Simulation summary

Formula, Space group, Theory, Calculated band gap [eV]
Lu₂I₂Br, "C2/m, No. 12", HSE06, 1.0